BEEF-vdW run on trigonal NiSe (nickel monoselenide) (space group #164), two-dimensional structure, 1 layer thick finished: ΔE_f = -0.19 eV atom⁻¹
DFT-HSE06 run on rhombohedral GaF3 (gallium(III) fluoride) (space group #166) finished: theoretical band gap = 6.99 eV; vs lab value: GaF3 (R-3c): band gap = 9.8 eV
DFT-HSE06 run on MgCu2SiSe4 (space group Pmn21), B substituting for Si, 1 in 4 finished: energy of substitution = 1.93 eV
DFT-r2SCAN run on monoclinic TiMoSi4 (space group #12), (110)-oriented surface, 10.1 Å thick film finished: surface energy per unit area = 1.49 J m⁻²
r2SCAN+D3(BJ) run on rhombohedral Li3CuCl4 (space group #160) finished: atomic volume = 19.5 Å^3/atom
DFT (LDA) run on tetragonal VNi6In (space group #123), neutral In-on-Ni antisite defect (next to 8 Ni and 4 V), supercell of 32 atoms finished: density of states within about 0.4 eV of the Fermi energy = 0.816 states/eV per atom
mTASK run on tetragonal Mg2Rh (space group #140), Ag incorporated on the Mg sublattice, 1/16 substitution finished: density of states within about 0.4 eV of the Fermi energy = 0.373 states/eV per atom
DFT-HSE06 run on tetragonal Mg4RhGa (space group #140), Pb incorporated on the Ga sublattice, 1/4 substitution (remark: doubtful: it includes the strain energy of another functional's geometry) finished: energy of substitution = 0.46 eV
GW (G0W0@HSE06) run on monoclinic SrCa3Au2P2 (space group #8) finished: theoretical band gap = 1.12 eV
DFT (LDA) run on orthorhombic Y2InN (space group #63), (001)-oriented surface, 12.0 Å thick film finished: density of states within about 0.2 eV of the Fermi energy = 0.618 states/eV per atom
DFT-r2SCAN run on hexagonal TiVC2 (space group #194), (11-20)-oriented surface, 6.0 Å thick film (remark: doubtful: the cells may be in different spin or electronic states, so their differences needn't come from the stated change) finished: E_vac − E_F = 3.71 eV
DFT-HSE06 run on monoclinic Ag2GaAl6 (space group #12), neutral C interstitial defect, 27 atoms per supercell, pure elements as reference (remark: doubtful: it includes the strain energy of another functional's geometry) finished: defect formation enthalpy ΔH_f = 1.48 eV
DFT-r2SCAN run on tetragonal Zr4CoGa (space group #124) finished: atomic volume = 19.5 Å^3/atom
DFT-PBEsol run on RhAl5 (space group I4/mcm), Zn substituting for Al (2-fold site), 1 in 20 finished: density of states within about 0.4 eV of the Fermi energy = 0.353 states/eV per atom
DFT-r2SCAN run on CrRh2Sn (space group I4/mmm), neutral Sn vacancy, 32-atom cell, from the pure elements finished: defect formation enthalpy ΔH_f = 3.90 eV
r2SCAN+rVV10 run on tetragonal V3Cr5 (space group #123), (110)-oriented surface, 6.1 Å thick film finished: surface energy per unit area = 3.73 J m⁻²
DFT-r2SCAN run on TiTa3O6 (space group R-3) finished: lattice parameter a = 7.900 Å, c lattice constant = 14.43 Å
EAM (force field) run on Fe2PdNi6 (space group C2/m), (001) surface, 14.3 Å film finished: surface energy per unit area = 2.06 J m⁻²
HSE06+D3(BJ) run on tetragonal Nb3Te2 (space group #139), two-dimensional structure, 2L (remark: doubtful) finished: E_vac − E_F = 3.80 eV
DFT-PBEsol run on monoclinic La2ScTiO6 (space group #14), (010)-oriented surface, 11.3 Å thick film finished: E_vac − E_F = 2.62 eV
optPBE-vdW run on orthorhombic Ti4Mn3Rh (space group #47), Re incorporated on the Mn sublattice (site 1 of 2), 1/12 substitution (remark: doubtful: it includes the strain energy of another functional's geometry) finished: energy of substitution = 0.01 eV
DFT-r2SCAN run on tetragonal Sc5RhAg4 (space group #123), (101)-oriented surface, 9.7 Å thick film finished: density of states within about 0.2 eV of the Fermi energy = 0.838 states/eV per atom
rev-vdW-DF2 run on trigonal K2MgCoH6 (space group #147), neutral native K interstitial, supercell of 30 atoms finished: density of states within about 0.4 eV of the Fermi energy = 0.198 states/eV per atom, spin polarization P close to the Fermi level = 35.79 %, net spin magnetic moment per cell = 3.831 μB, highest spin magnetic moment among all atomic sites = 0.792 μB
r2SCAN+D3(BJ)-ATM run on 3R-silver indium oxide, Lu incorporated on the In sublattice, 1/7 substitution finished: theoretical largest energy gap near the Fermi level = 1.015 eV, theoretical energy separation between the highest filled and lowest empty states = 1.015 eV; vs lab value: undoped AgInO2 (α, delafossite, R-3m): band gap = 1.9 eV